Simulation summary

r2SCAN predicts that a (001)-oriented Mo3LiO2N2 surface in P2_1/m has a surface energy γ of 6.0 J/m^2. r2SCAN predicts that NiTi3Si3 in C2/m has a magnetization M of 0.0 Bohr magnetons per atom. G₀W₀@r2SCAN (with r2SCAN's spin-orbit coupling added) predicts that Ti4Mg3PbO12 in R-3 has a calculated G0W0+SOC direct band gap of 5.34 eV and a calculated G₀W₀+SOC gap difference Eg(direct) − Eg(fundamental) of 0.56 eV. PBEsol predicts that K2Mo6Se3S3 in P-3 has a bulk modulus B of 36 GPa. vdW-DF3-opt2 predicts that As2P9 in C2/c has an enthalpy of formation of 0.0 eV atom⁻¹. r2SCAN gives a (010)-oriented NbTaTi3C4N surface in Cm a surface energy γ of 1.7 J/m^2. r2SCAN predicts that a (011)-oriented SnZnHgCu2Li2SiS8 surface in P2 has a surface energy γ of 0.5 J/m^2. r2SCAN predicts that a (301)-oriented Ga4In20PdRh11Te4 surface in Amm2 has a non-dissociative CO2 adsorption energy with the r2SCAN functional of -0.19 eV. HSEsol gives Cd7Mg16Bi2Te23 in P1 an enthalpy of formation of -0.8 eV atom⁻¹. r2SCAN predicts that BaHfN2 in Pna21 has a magnetization M of 0.0 Bohr magnetons per atom. r2SCAN gives a (100)-oriented Al4AgO7 surface in C2/m a surface energy γ of 0.4 J/m^2. r2SCAN gives a (0001)-oriented alpha-zirconium surface an E_vac − EF of 4.2 eV. Measurements on Zr (α, P63/mmc) find a work function of 4.05 eV. r2SCAN predicts that Hf2TiO6 in P21/c has a volume per atom of 11 Å³/atom. r2SCAN predicts that orthorhombic yttrium molybdate in Pbcn has an enthalpy of formation of -2.7 eV atom⁻¹. HSE06 predicts that In15B2As15S62F2 in P1 has a calculated minimum direct band gap of 2.49 eV. r2SCAN gives Nb5In4NiO20 in P2/c a magnetization M of 0.0 Bohr magnetons per atom. HSE06 predicts that thortveitite-type indium disilicate has a calculated minimum direct band gap of 4.82 eV, a ρ of 5.01 g cm⁻³ and an E_compound − E_competing phases of -12 meV atom⁻¹. When it is measured, the density is 5112 kg/m³. HSE06 gives triclinic copper tungstate an enthalpy of formation of -1.7 eV atom⁻¹. In the lab, it shows a formation enthalpy of -1105 kJ/mol (298 K). r2SCAN predicts that SnSc2Y2SiO in P4/nmm has a volume per atom of 21 Å³/atom. r2SCAN predicts that RuCu3O6 in R-3 has an elastic shear modulus of 71 GPa and an E of 186 GPa. PBEsol predicts that V2AsSe in P2_1/m has an enthalpy of formation of -0.6 eV atom⁻¹. r2SCAN gives Pt3RhSi2 in P-4m2 a magnetization M of 0.0 Bohr magnetons per atom. r2SCAN predicts that a (91-2)-oriented TiGa5ZnN7 surface in Cm has a surface energy γ of 1.9 J/m^2. r2SCAN predicts that HgCa12O13 in I4/m has a volume per atom of 14 Å³/atom. r2SCAN gives a (100)-oriented gallium monoxide surface in Pbca (on: cation) an energy of adsorption of H2O at a metal or metalloid ion site of -1.19 eV, an energy of adsorption of NH3 at a metal or metalloid ion site of -1.36 eV and a cation-site adsorption energy of H2O relative to that of NH3 of 0.17 eV. r2SCAN gives GaCsS2-mC64 an elastic shear modulus of 16 GPa and an E of 41 GPa. r2SCAN predicts that the (10-1) surface of Li8Th3ZrTe12 in P2 has a surface energy γ of 0.3 J/m^2. r2SCAN+rVV10 gives Sn2Th5As4N4 in R-3m an elastic shear modulus of 55 GPa and an E of 137 GPa. r2SCAN predicts that PdRhSrBaB2N2 in P-4m2 has a volume per atom of 15 Å³/atom. an optimally tuned hybrid (PBE-based) gives Zn4HgTe5 in R3m a tuned short-range Hartree–Fock exchange fraction of 29.5 % and a second central moment of the Wannier function used in the tuning procedure of 4.88 Å². HSEsol gives Pb30CsSe30Br in R-3 a magnetization M of 0.0 Bohr magnetons per atom. r2SCAN predicts that Rh2CuGa4 in R3m has a volume per atom of 15 Å³/atom.